Simulation summary

## cubic Y2O3 (space group Ia-3), Ni on Y's site, charge -2, spin 1/2, on the Y site with 6 O at a mean 2.28 Å, about C1 symmetry, nucleus: Ni with 3 O at 2.01 to 2.06 Å, part of the defect and with the most spin
PBEsol on HSE06 geometries results
remark: not checked against measurements
quadrupole coupling eQVzz/h of ⁶¹Ni: 30.9 MHz

## anatase (titanium dioxide), nickel incorporated on the titanium sublattice, charge +1, spin 1/2, about Cs symmetry, nucleus: Ni with 6 O at 1.84 to 1.88 Å, part of the defect, 1.84 Å from the atom with the most spin
HSE06 results
remark: not checked against measurements; a lower, rearranged state exists
quadrupole coupling eQVzz/h of ⁶¹Ni: -11.3 MHz
field-gradient asymmetry η: 0.15